Calculated properties

1. (Ca, Sn) co-doped layered hexagonal AlN with 12.5% Ca and 12.5% Sn on the cation sites, layers held flat, fully relaxed, single Al$_{36}$Ca$_{6}$Sn$_{6}$N$_{48}$ SQS: r2SCAN+rVV10 effective coordination number of nitrogen 4.1, average bond length of N 1.990 Å
2. layered hexagonal (held flat) AlN with Ga on 12.5% of the cation sites and Gd on 12.5% of the cation sites, stress-free, one quasi-random Al36Ga6Gd6N48 cell: r2SCAN+rVV10 effective coordination number of nitrogen 4.1, average bond length of N 1.972 Å
3. ZB AlN containing 4.17% strontium and 4.17% silicon (cation basis), fully relaxed, single Al$_{44}$Sr$_{2}$Si$_{2}$N$_{48}$ SQS: r2SCAN+rVV10 effective coordination number of nitrogen 3.8, average bond length of N 1.889 Å
4. layered hexagonal (held flat) GaN with Li on 8.33% of the cation sites and Ti on 16.7% of the cation sites, stress-free, one quasi-random Ga36Ti8Li4N48 cell: r2SCAN+rVV10 effective coordination number of nitrogen 4.0, average bond length of N 1.974 Å
5. Ga/La co-doped rocksalt AlN with 4.17% Ga and 4.17% La on the cation sites, fully relaxed, single Al$_{44}$Ga$_{2}$La$_{2}$N$_{48}$ SQS: r2SCAN+rVV10 effective coordination number of nitrogen 5.6, average bond length of N 2.040 Å